Calculated properties

gas-phase ion-pair formation e⁻ + AsMe2(NiPr2) → AsMe(NiPr2)⁺ + CH3⁻ + e⁻
functional: ωB97M-V//ωB97X-D3(BJ)
remark: not checked against measurements
thermochemical threshold energy at 0 K: 8.66 eV